## hydroxylated (101) face of α-cristobalite SiO2 with 4.9 OH nm⁻² present as single silanols, band of the Si-O stretch of O bonded to Si and Y (the higher in wavenumber of 2 such; one mode per cell) at the reacting site after the step Y-O-H* + HfCl4 → Y-O-HfCl3* + HCl (earlier: YCp3 binds at O-H and loses Cp as CpH, then H2O replaces the grafted group's Cp with OH, releasing CpH (twice)), lateral cell size 1.6 nm²
DFT (PBEsol) results
remark: another conformer than in r2SCAN+rVV10; one OH had gained or lost an atom beforehand, which the equation doesn't show; the product may have lower forms
mean bond length ⟨r⟩ of the stretching bonds: 1.596 angstrom

## HfO2(-111) (monoclinic, hydroxylated, terminal OH 2.3/nm², bridging OH 2.3/nm²), band of the scissor of CH2 bonded to two C (mixed with the antisymmetric deformation of CH3 bonded to C; one mode per cell) at the reacting site after the step O-H* + Si(nPr)Cl3 → O-Si(nPr)Cl2* + HCl, lateral cell size 1.3 nm²
rev-vdW-DF2 results
remark: such values missed their lab check in r2SCAN+rVV10; the product may have lower forms
harmonic frequency: 1435 cm^-1